Computed values

Compound; Functional; Energy relative to the starting structure [eV]
Ru: the Ru(0001) surface with 4 N added, structure 0aeb0f; PBEsol; -0.89
SiO2: α-quartz with 1 N and 3 O added, in charge state −1, structure 705eec; PBEsol; -7.63
Si: silicon with 2 B added and 3 Si removed, in charge state −1, structure 96c0c8; PBEsol; -0.07
GaSb: GaSb with 2 Si added, and 1 Ga and 2 Sb removed, in charge state −2, structure 3c06ac; PBEsol; -0.36
HfO2: polar orthorhombic HfO2 with 1 N, 1 Y and 1 H added, and 1 Hf and 1 O removed, in charge state −1, structure 5e8406; PBEsol; -1.01
WS2: monolayer WS2 with 3 S removed, structure 645b14; PBEsol; -0.30
InP: the InP(110) surface with 2 O, 1 Si and 2 H added, structure e77960; PBEsol; -3.46
Al2O3: α-Al2O3 with 1 Mg and 2 H added, and 1 Al removed, in charge state +1, structure ff8786; PBEsol; -0.43
GaN: GaN with 3 N removed, in charge state +2, structure 43e512; r2SCAN; -0.25
C: diamond with 1 C and 3 H added, in charge state +1, structure e97019; PBEsol; -2.22
In2O3: In2O3 with 3 O and 1 H added, in charge state −1, structure b05f86; PBEsol; -0.30
TiN: the TiN(001) surface with 1 N and 4 O added, structure 45e0b8; PBEsol; 0.39
SiC: 4H-SiC with 1 C, 1 N and 1 O added, and 2 Si removed, structure de695f; PBEsol; 0.86
ZrO2: monoclinic ZrO2 with 1 C and 1 Y added, and 1 Zr removed, in charge state −1, structure ac316b; PBEsol; -0.47
Ge: the Ge(001) surface with 3 P and 3 H added, structure b61fd8; PBEsol; 0.67
MoS2: monolayer MoS2 with 1 C added and 2 S removed, structure e6fe27; PBEsol; 0.09